Calculated properties

AlN (P63mc), recoiling N atom, wurtzite structure, bonded to 4 Al, 192-atom cell at 0 K, kicked about 3° off [10-10], 59° from pointing at a bonded neighbour, on a line that passes 0.5 Å from the Al atom 3.6 Å ahead by r2SCAN molecular dynamics -> maximum excursion d_max of the primary knock-on atom (PKA) following a recoil of 11.9 eV 1.71 angstrom, maximum excursion d_max of the primary knock-on atom (PKA) following a recoil of 14.3 eV 2.28 angstrom, maximum excursion d_max of the primary knock-on atom (PKA) following a recoil of 15.7 eV 3.16 angstrom, maximum excursion d_max of the primary knock-on atom (PKA) following a recoil of 17.2 eV 3.55 angstrom
aluminum oxide, primary knock-on aluminum atom, corundum lattice, 190-atom box at 0 K, struck atom with 6 bonds to O, knock-on direction tilted roughly 3° from [10-10], 37° from heading straight at a bonded atom, Al atom 2.7 Å ahead lying 0.6 Å off the initial line of flight by r2SCAN molecular dynamics -> maximum excursion d_max of the primary knock-on atom (PKA) following a recoil of 42.8 eV 1.88 angstrom, maximum excursion d_max of the primary knock-on atom (PKA) following a recoil of 51.4 eV 2.03 angstrom, maximum excursion d_max of the primary knock-on atom (PKA) following a recoil of 61.6 eV 2.18 angstrom, maximum excursion d_max of the primary knock-on atom (PKA) following a recoil of 74 eV 2.37 angstrom, maximum excursion d_max of the primary knock-on atom (PKA) following a recoil of 81 eV 2.51 angstrom, maximum excursion d_max of the primary knock-on atom (PKA) following a recoil of 88.7 eV 3.03 angstrom
magnesia (Fm-3m), primary knock-on oxygen atom, T = 0 K, 184 atoms, CN = 6 (Mg), initial velocity along [0.59 -0.85 -1], 46° off the PKA→bonded neighbor vector, impact parameter b = 0.8 Å to Mg 3.5 Å ahead by r2SCAN molecular dynamics -> maximum excursion d_max of the primary knock-on atom (PKA) following a recoil of 11.9 eV 1.58 angstrom, maximum excursion d_max of the primary knock-on atom (PKA) following a recoil of 14.3 eV 1.79 angstrom, maximum excursion d_max of the primary knock-on atom (PKA) following a recoil of 17.2 eV 2.00 angstrom, maximum excursion d_max of the primary knock-on atom (PKA) following a recoil of 20.6 eV 2.22 angstrom, maximum excursion d_max of the primary knock-on atom (PKA) following a recoil of 24.8 eV 2.42 angstrom, maximum excursion d_max of the primary knock-on atom (PKA) following a recoil of 29.7 eV 2.74 angstrom
Si (Fd-3m), recoiling Si atom, bonded to 4 Si, 144-atom cell at 0 K, kicked about 3° off [-1-1-1], 69° from pointing at a bonded neighbour, on a line that passes 2.0 Å from the Si atom 4.0 Å ahead by r2SCAN molecular dynamics -> maximum excursion d_max of the primary knock-on atom (PKA) following a recoil of 6.91 eV 2.35 angstrom, maximum excursion d_max of the primary knock-on atom (PKA) following a recoil of 8.29 eV 2.75 angstrom, maximum excursion d_max of the primary knock-on atom (PKA) following a recoil of 9.95 eV 3.47 angstrom, maximum excursion d_max of the primary knock-on atom (PKA) following a recoil of 10.9 eV 5.08 angstrom, maximum excursion d_max of the primary knock-on atom (PKA) following a recoil of 11.9 eV 5.13 angstrom
silicon carbide (P6_3mc), primary knock-on silicon atom, 4H structure, one of the nonequivalent lattice sites, 4-fold coordinated by C, 192-atom simulation cell, T = 0 K, initial velocity ~3° from directly toward a bonded atom, at 3° to a nearest-neighbor direction and 109° to the c-axis, aimed 0.1 Å wide of the C atom 1.9 Å ahead by r2SCAN molecular dynamics -> maximum excursion d_max of the primary knock-on atom (PKA) following a recoil of 11.9 eV 0.79 angstrom, maximum excursion d_max of the primary knock-on atom (PKA) following a recoil of 14.3 eV 0.86 angstrom, maximum excursion d_max of the primary knock-on atom (PKA) following a recoil of 17.2 eV 0.94 angstrom, maximum excursion d_max of the primary knock-on atom (PKA) following a recoil of 20.6 eV 1.03 angstrom, maximum excursion d_max of the primary knock-on atom (PKA) following a recoil of 22.6 eV 1.09 angstrom, maximum excursion d_max of the primary knock-on atom (PKA) following a recoil of 24.8 eV 1.15 angstrom
SiGe (F-43m), primary knock-on silicon atom, 144-atom simulation box at 0 K, 4 bonded Ge neighbours, impulse along [1 1 0.17] at 28° to the direction towards one of them, Si atom 3.9 Å forward along the recoil axis and 0.5 Å off it by r2SCAN molecular dynamics -> maximum excursion d_max of the primary knock-on atom (PKA) following a recoil of 20.6 eV 5.28 angstrom, maximum excursion d_max of the primary knock-on atom (PKA) following a recoil of 22.6 eV 5.42 angstrom, maximum excursion d_max of the primary knock-on atom (PKA) following a recoil of 24.8 eV 5.81 angstrom, maximum excursion d_max of the primary knock-on atom (PKA) following a recoil of 29.7 eV 5.84 angstrom, maximum excursion d_max of the primary knock-on atom (PKA) following a recoil of 35.7 eV 5.94 angstrom, maximum excursion d_max of the primary knock-on atom (PKA) following a recoil of 39.1 eV 7.72 angstrom
Ge (Fd-3m), recoiling Ge atom, bonded to 4 Ge, 144-atom cell at 0 K, kicked about 3° off [110], 37° from pointing at a bonded neighbour, on a line that passes 0.2 Å from the Ge atom 4.0 Å ahead by r2SCAN molecular dynamics -> maximum excursion d_max of the primary knock-on atom (PKA) following a recoil of 6.91 eV 2.08 angstrom, maximum excursion d_max of the primary knock-on atom (PKA) following a recoil of 8.29 eV 2.47 angstrom, maximum excursion d_max of the primary knock-on atom (PKA) following a recoil of 9.95 eV 2.88 angstrom, maximum excursion d_max of the primary knock-on atom (PKA) following a recoil of 11.9 eV 3.34 angstrom, maximum excursion d_max of the primary knock-on atom (PKA) following a recoil of 14.3 eV 5.40 angstrom, maximum excursion d_max of the primary knock-on atom (PKA) following a recoil of 17.2 eV 5.30 angstrom